Mo(110) (clean surface), surface Mo atom (bonded to 10 Mo, and to Cl of the adsorbate; 0.1 Å above the adsorbate-free surface's top heavy atom; one of 4 alike) beside intact adsorbed TaCl5, 0.89 nm⁻² coverage by RPBE ΔSCF on r2SCAN+rVV10 geometries (remark: its lab check passed, but had no case like this; at best metastable, as a reacted form is lower) => Mo 3d5/2 core-level binding energy relative to E_F (calibrated against one experimental peak) 227.73 eV, Mo 3d5/2 chemical shift referenced to the substrate's own Mo 3d5/2 line -0.16 eV